{"formula": "ordered RbO₃I₀.₅Br₀.₅", "sg": "Cm", "case": "at the lattice parameters of Cs₂O₆IBr", "xc": "HSE06@PBE", "calculated smallest direct gap [eV]": 4.568}
{"formula": "Ta₃Hf₂C₅", "sg": "I4/mmm", "case": "at the lattice parameters of Ta₃Ti₂C₅", "xc": "LAK", "density of states within about 0.2 eV of the Fermi level [states/eV per atom]": 0.231}
{"formula": "ReSSe", "sg": "P3̄m1", "xc": "r2SCAN meta-GGA", "remark": "doubtful: it includes the strain energy of another functional's geometry", "energy of formation [eV per atom]": -0.21}
{"formula": "CrSe₂ (chromium diselenide)", "sg": "P6₃/mmc", "case": "under biaxial strain of +2% in the (0001) plane, other dimensions fixed", "xc": "r²SCAN+rVV10", "remark": "without LO-TO splitting", "top optical phonon [cm⁻¹]": 398}
{"formula": "MnCuTe2", "sg": "P4/mmm", "xc": "PET-OMat-S (machine-learned potential)", "shear modulus (Hill average) [GPa]": 19.74, "Young's modulus (Hill average) [GPa]": 52.91, "elastic constant C11 [GPa]": 84.40, "elastic constant C12 [GPa]": 48.73, "elastic constant C13 [GPa]": 28.95, "elastic constant C33 [GPa]": 113.8}
{"formula": "HfZn₃", "sg": "I4/mmm", "xc": "r2SCAN meta-GGA", "density of states within about 0.2 eV of the Fermi level [states/eV per atom]": 0.298}
{"formula": "HgZn₅Se₆", "sg": "Pm", "case": "-1% equibiaxial strain in (001)", "xc": "DFT (PBEsol)", "mean electron mass [electron masses]": 0.06}
{"formula": "NbFe6Pb6", "sg": "P6/mmm", "xc": "vdW-DF-cx", "remark": "doubtful: it includes the strain energy of another functional's geometry", "energy of formation [eV per atom]": 0.49}
{"formula": "ordered MgS₀.₅Se₀.₅", "sg": "P4̄m2", "xc": "MACE-MPA-0 (machine-learned potential)", "shear modulus (Hill average) [GPa]": 18.40, "Young's modulus (Hill average) [GPa]": 49.43, "elastic constant C11 [GPa]": 82.80, "elastic constant C12 [GPa]": 28.44, "elastic constant C13 [GPa]": 45.43, "elastic constant C33 [GPa]": 68.20}
{"formula": "Sr₂RuSnO₆", "sg": "P4/mmm", "case": "under an applied pressure of 8 GPa", "xc": "DFT (PBE)", "remark": "not the ground state", "lattice constant a [Å]": 3.954, "lattice constant c [Å]": 8.061, "density [g/cm³]": 6.468, "mean distance to the nearest neighbour [Å]": 2.139}
{"formula": "TiTaSiGe", "sg": "Pmmm", "case": "+1% equibiaxial strain in (001)", "xc": "r2SCAN meta-GGA", "lattice constant a [Å]": 3.635, "lattice constant b [Å]": 4.694, "lattice constant c [Å]": 7.449, "density [g/cm³]": 8.610, "mean distance to the nearest neighbour [Å]": 2.588, "shortest distance from Ta to its first shell of neighbours [Å]": 2.629}
{"formula": "Co₃Pd", "sg": "P3̄m1", "xc": "DFT-LDA", "net moment [μB per atom]": 1.31}
{"formula": "MnFe₂PdNi₈", "sg": "Pmmm", "xc": "r2SCAN meta-GGA", "density of states within about 0.4 eV of the Fermi level [states/eV per atom]": 0.528, "spin polarisation near the Fermi level [%]": -45.26, "largest spin moment on one atom [μB]": 3.565}
{"formula": "Mo₃Fe₃Al₂C₂", "sg": "P4̄m2", "xc": "DFT (PBE)", "density of states within about 0.2 eV of the Fermi level [states/eV per atom]": 0.812, "spin polarisation near the Fermi level [%]": -20.13, "largest spin moment on one atom [μB]": 1.717}
{"formula": "alpha-germanium telluride", "sg": "R3m", "case": "uniaxial strain ε = +1% along [112̄0]", "xc": "PBE0@PBE", "calculated smallest direct gap [eV]": 1.239}
{"formula": "TiTaSi4", "sg": "F222", "case": "+3% uniaxial strain along [100]", "xc": "r2SCAN meta-GGA", "longest distance from Ta to its first shell of neighbours [Å]": 2.814, "mean transverse strain [%]": -0.401}
{"formula": "ZrVN₂", "sg": "R3̄m", "case": "under an applied pressure of 6 GPa", "xc": "DFT (PBEsol)", "volume [Å³ per atom]": 9.9}
{"formula": "TiFe3", "sg": "P4/mmm", "xc": "PET-OMat-S (machine-learned potential)", "remark": "without LO-TO splitting", "top optical phonon [cm⁻¹]": 302}
{"formula": "delta-niobium nitride", "case": "under an applied pressure of 4.5 GPa", "xc": "DFT (PBEsol)", "density of states within about 0.2 eV of the Fermi level [states/eV per atom]": 0.470, "mean Fermi velocity [10⁵ m/s]": 8.562}
{"formula": "ordered Ba₀.₅Sr₀.₅O", "sg": "R3̄m", "case": "under biaxial strain of -3.6% in the (112̄0) plane, other dimensions fixed", "xc": "PET-OMat-S (machine-learned potential)", "energy relative to the unstrained cell [meV/atom]": 31.28, "mean in-plane stress, positive in tension [GPa]": -7.605}
{"formula": "ordered Cd₀.₂₅Zn₀.₇₅Te", "sg": "P3m1", "case": "-1.2% equibiaxial strain in (0001)", "xc": "DFT (PBEsol)", "hole mass (harmonic mean over directions) [m_e]": 0.234, "energy relative to the unstrained cell [meV/atom]": 2.777, "mean in-plane stress, positive in tension [GPa]": -1.170}
{"formula": "Mg₂YSbO₂", "sg": "I4/mmm", "case": "under an applied pressure of 4 GPa", "xc": "r2SCAN meta-GGA", "density of states within about 0.2 eV of the Fermi level [states/eV per atom]": 0.019}
{"formula": "body-centered cubic silver", "xc": "LDA (VWN)", "density of states within about 0.2 eV of the Fermi level [states/eV per atom]": 0.286, "mean Fermi velocity [10⁵ m/s]": 13.65}
{"formula": "Hg₂BiBr", "sg": "R3̄m", "xc": "MACE-MPA-0 (machine-learned potential)", "energy of formation [eV per atom]": -0.12}
{"formula": "KCuH₃", "sg": "I4/mcm", "xc": "r2SCAN meta-GGA", "volume [Å³ per atom]": 11.7}
{"formula": "PbBi2RuO6", "sg": "R32", "case": "at 6 GPa", "xc": "DFT (PBE)", "net moment [μB per atom]": 0.20}
{"formula": "Sn3SSe2", "sg": "Cmmm", "xc": "DFT (PBE)", "calculated band gap [eV]": 0.00}
{"formula": "TiGe", "sg": "F-43m", "case": "on the lattice of SnGe", "xc": "MACE-MPA-0 (machine-learned potential)", "remark": "without LO-TO splitting", "top optical phonon [cm⁻¹]": 183}
{"formula": "RbMnH₃", "sg": "Pm3̄m", "xc": "DFT (PBEsol)", "shear modulus (Hill average) [GPa]": 33.42, "Young's modulus (Hill average) [GPa]": 80.34, "largest spin moment on one atom [μB]": 4.087, "Poisson's ratio (Hill average)": 0.202, "longitudinal speed of sound in a polycrystal [km/s]": 4.873, "transverse speed of sound in a polycrystal [km/s]": 2.978}
{"formula": "In2PSb", "sg": "R-3m", "xc": "SCAN", "density of states at the Fermi level [states/eV per atom]": 0.476}
{"formula": "Ta₃VO₁₀", "sg": "Pm", "case": "under an applied pressure of 6 GPa", "xc": "DFT-LDA", "volume [Å³ per atom]": 12.2}
{"formula": "ordered MnS₀.₅Te₀.₅", "sg": "P3m1", "case": "at the lattice parameters of Cd₂STe", "xc": "PW91", "net moment [μB per atom]": 2.48}